DFT results

r²SCAN+rVV10 run on LiMnScSe3 (lithium manganese scandium selenide) (P6322) finished: ρ = 4.75 g/cc, energy relative to competing phases = 42 meV atom⁻¹, atomisation energy per atom = 4.39 eV/atom
r²SCAN+rVV10 run on PbBiSe2Br (C2/m) finished: ρ = 6.95 g/cc, energy relative to competing phases = 34 meV atom⁻¹, atomisation energy per atom = 3.14 eV/atom
PBE run on Ti2MoIr3Ga3 (P63/mcm) finished: ρ = 12.10 g/cc, energy relative to competing phases = 51 meV atom⁻¹, atomisation energy per atom = 5.72 eV/atom, DOS at the Fermi level = 0.51 per eV per atom
r2SCAN run on RhSb2 (P21/c) finished: ρ = 8.65 g/cc, energy relative to competing phases = -35 meV atom⁻¹, atomisation energy per atom = 4.01 eV/atom [observed: density 8.85 g/cm³]
PBE run on CsAgTe (cesium silver telluride) (P63/mmc) finished: ρ = 5.24 g/cc, energy relative to competing phases = -56 meV atom⁻¹, atomisation energy per atom = 2.56 eV/atom
r²SCAN+U run on Ba2VO(PO4)2·H2O (Cm) finished: ρ = 4.17 g/cc, energy relative to competing phases = 7 meV atom⁻¹
r²SCAN+rVV10 run on BaCaAuBi intermetallic (F-43m), non-spin-polarized finished: ρ = 7.74 g/cc, atomisation energy per atom = 3.62 eV/atom
HSE06 run on AgAuSnTe3 (silver gold tin telluride) (Cc) finished: ρ = 6.71 g/cc, energy relative to competing phases = 25 meV atom⁻¹
r2SCAN run on LuBN2 (I-42d) finished: ρ = 9.55 g/cc, energy relative to competing phases = 538 meV atom⁻¹, atomisation energy per atom = 6.21 eV/atom
r²SCAN+D4 run on HfTaTeI7 (P2) finished: ρ = 5.86 g/cc, energy relative to competing phases = 44 meV atom⁻¹
r2SCAN run on Ni3Be4 (R-3) finished: ρ = 5.84 g/cc, energy relative to competing phases = 24 meV atom⁻¹, atomisation energy per atom = 4.56 eV/atom, DOS at the Fermi level = 0.38 per eV per atom
r2SCAN run on MnSbTe (P213) finished: ρ = 6.38 g/cc, atomisation energy per atom = 2.95 eV/atom, DOS at the Fermi level = 0.283 per eV per atom